{"compound": "SiSn", "space_group": "#44", "system": "point defect Sn_Si (q = 0) (site 2 of 3), Sn-rich limit, 30-atom supercell", "method": "LDA", "defect formation energy [eV]": 0.13}
{"compound": "Bi₃Sb₂AsSe₃Te₆", "system": "nanosheet", "method": "LDA", "remark": "doubtful", "VBM depth below vacuum [eV]": 5.56}
{"compound": "Li₄SrP₂", "space_group": "#166", "system": "(101̄0) face, 3.7 Å thin film", "method": "PBEsol", "avg. NN distance rNN [Å]": 2.428, "vertical distance between the film's topmost and bottommost nuclei [Å]": 5.000, "minimum distance between any two atoms [Å]": 2.248}
{"compound": "YSc₅N₆", "space_group": "#10", "system": "point defect Y_Sc (q = 0) (site 1 of 3), simulation box of 24 atoms", "method": "HSE06", "calculated largest spacing between adjacent energy levels near the Fermi level [eV]": 0.912, "calculated energy gap between occupied and unoccupied states [eV]": 0.912}